Computed values

hybrid DFT (HSE06) gives Zn on Al's site next to interstitial H in wurtzite AlN in P63mc (charge -1, spin 1/2, about Cs symmetry, nucleus: Al with 4 N at 1.87 to 1.90 Å, 4.0 Å from the atom with the most spin) (remark: this charge is never the stable one; the isotropic part lacks core polarization) a principal ²⁷Al hyperfine coupling of smallest magnitude of 25.2 MHz, a ²⁷Al principal hyperfine constant Aii (middle in magnitude) of 25.3 MHz and a largest-magnitude principal value of the ²⁷Al hyperfine tensor of 32.5 MHz.